compound & space group & method & result \\
\hline
Zn7Al & Fm-3m & PET-MAD-S 1.6 (machine-learned potential) & bulk modulus 73 GPa \\
Al1 B3 P3 Sb1 & #8 & SevenNet-l3i5 (machine-learned potential) & formation energy -0.19 eV per atom \\